With optPBE-vdW, we obtain for a sheet of Hf₄ZrSe₁₀ (under an in-plane biaxial strain of +1.5%) an ionization energy of 5.95 eV.
Calculations on a sheet of InB₃N₂P₂ with DFT-PBEsol (remark: doubtful) yield an ionization energy of 4.80 eV.
With DFT-r2SCAN, we obtain for a sheet of CoI₂ (at the lattice parameters of CdI₂) an ionization energy of 6.47 eV.
Calculations on a sheet of WMo₂S₆ with HISS yield an ionization energy of 6.50 eV.
With HSE12s, we obtain for a sheet of Mo₂S₂SeTe (under an in-plane biaxial strain of +1.6%) (remark: doubtful) an ionization energy of 6.14 eV.
Calculations on a sheet of GeBiSbS₄ with DFT-PBEsol (remark: doubtful) yield an ionization energy of 5.96 eV.
Calculations on a sheet of BiSbSeTe2 with PBEsol+D3(BJ) (remark: doubtful) yield an ionization energy of 5.43 eV.
With DFT-PBEsol, we obtain for a sheet of NbSe2Cl2 (-1% uniaxial strain in its plane, at right angles to a shortest lattice vector) an ionization energy of 5.23 eV.